HSE predicts that RhIr2Al3 [P4/mmm, tetragonal] (with the lattice vectors of RhNi2Al3) has a N(E) within ~0.2 eV of EF of 0.140 states/eV per atom.
r²SCAN predicts that TiNbGe [Pmm2] has a N(E) within ~0.2 eV of EF of 0.517 states/eV per atom and a (ρλ)_avg over directions of 17.87 10⁻¹⁶ Ω m².
rSCAN gives AlBNP [Pmm2, orthorhombic] (+2.4% strain applied along the [001] axis) a N(E) within ~0.2 eV of EF of 0.166 states/eV per atom and an average Fermi velocity of 8.254 10⁵ m/s.
PBEsol+D3(BJ) gives InGaBi2 [Pmm2] (on the lattice of InGaSb2) a N(E) within ~0.2 eV of EF of 0.402 states/eV per atom and an average Fermi velocity of 10.08 10⁵ m/s.
LDA predicts that V2SSeTe2 [P3m1, trigonal] has a N(E) within ~0.2 eV of EF of 0.860 states/eV per atom, a spin polarization near the Fermi level of -3.58 % and a maximum spin magnetic moment on a single atom of 0.370 μ_B.
vdW-DF3-opt1 predicts that MgYAlGe2 [P3m1, trigonal] has a N(E) within ~0.2 eV of EF of 0.165 states/eV per atom.
HSE gives Au2InZn3 [P-4m2] (on the lattice of Au2InAl3) a N(E) within ~0.2 eV of EF of 0.284 states/eV per atom.
LDA gives AgInSb [Ima2, orthorhombic] a N(E) within ~0.2 eV of EF of 0.406 states/eV per atom.
TM predicts that W5GeSi4 [P4/mmm, tetragonal] (remark: doubtful) has a N(E) within ~0.2 eV of EF of 0.910 states/eV per atom.
r²SCAN gives SrAg2InGe [Imm2] a N(E) within ~0.2 eV of EF of 0.374 states/eV per atom.
HSE gives A15 V3Au a N(E) within ~0.2 eV of EF of 0.754 states/eV per atom.
GGA-PBEsol gives Hf2AlC [R3m, rhombohedral] (with the lattice vectors of Hf2GaC) a N(E) within ~0.2 eV of EF of 0.280 states/eV per atom and an average Fermi velocity of 5.550 10⁵ m/s.
optB88-vdW gives GeSb3 [R-3m] a N(E) within ~0.2 eV of EF of 0.365 states/eV per atom.
BEEF-vdW predicts that Mg3Sc4Ir [P4/mmm] has a N(E) within ~0.2 eV of EF of 0.921 states/eV per atom and a spin polarization near the Fermi level of 14.14 %.
HSE gives PtAg5 [Cmmm, orthorhombic] a N(E) within ~0.2 eV of EF of 0.225 states/eV per atom.
r²SCAN gives LuAgSn [P63mc] (on the lattice of ScAgSn) a N(E) within ~0.2 eV of EF of 0.140 states/eV per atom, an unscreened plasma energy averaged over polarisation directions of 2.345 eV, a Drude ħω_p (ab-plane component) of 2.648 eV, a (ρλ)_avg over directions of 57.14 10⁻¹⁶ Ω m², a ρλ perpendicular to the c-axis of 46.18 10⁻¹⁶ Ω m² and a (ρλ)_c of 108.9 10⁻¹⁶ Ω m².
r²SCAN gives TiMn2 [I4/mmm, tetragonal] a N(E) within ~0.2 eV of EF of 0.691 states/eV per atom and an average Fermi velocity of 2.964 10⁵ m/s.
rVV10 gives Ti3S3Se2Te [R3, rhombohedral] (+1.2% strain applied along the [0001] axis) a N(E) within ~0.2 eV of EF of 0.360 states/eV per atom, an E_strained − E_unstrained of 0.406 meV per atom and a uniaxial stress (tension positive) of 0.448 GPa.
AM05 gives V [Im-3m] (-1.5% uniaxial strain along [111]) (remark: doubtful: the average over energy may be far from the value at the Fermi level itself, and can even change the other way) a N(E) within ~0.2 eV of EF of 1.727 states/eV per atom.
TASK predicts that Ti2VSi3 [Amm2, orthorhombic] ((100) in-plane biaxial strain of -1.6%) has a N(E) within ~0.2 eV of EF of 0.456 states/eV per atom.
HISS predicts that Ni3Au2Bi [P-6m2, hexagonal] has a N(E) within ~0.2 eV of EF of 0.409 states/eV per atom.
SCAN+rVV10 predicts that Hf4GeSi [I422, tetragonal] has a N(E) within ~0.2 eV of EF of 0.396 states/eV per atom.
GGA-PBEsol gives CaMgGe [P6_3/mmc, hexagonal] (with the lattice vectors of CaZnGe) a N(E) within ~0.2 eV of EF of 0.083 states/eV per atom.
HSE predicts that Zr4Ag [I4/mmm] has a N(E) within ~0.2 eV of EF of 0.757 states/eV per atom.